Simulation summary

When 1L-In2S3 (α-In2Se3 type) (subjected to +4% biaxial strain, after structural optimization of a polar input geometry, tetracoordinate metal beneath hexacoordinate metal) is calculated with r²SCAN+rVV10 (remark: not checked against measurements), the shortest In-S bond distance (In coordination number 4) is 2.39 Å, the max d(In-S) for CN(In) = 4 is 2.55 Å, the shortest In-S bond distance (In coordination number 6) is 2.58 Å and the max d(In-S) for CN(In) = 6 is 2.81 Å.
When CuInP2S6-structured CuInP2S6 in the monolayer limit (at +2% biaxial strain, uniform polarization reversal at fixed lattice, at the transition state) is calculated with r²SCAN+rVV10 (remark: not checked against measurements), the shortest In-S bond distance (In coordination number 6) is 2.59 Å, the max d(In-S) for CN(In) = 6 is 2.84 Å, the shortest Cu-S bond distance (Cu coordination number 6) is 2.31 Å and the max d(Cu-S) for CN(Cu) = 6 is 3.36 Å.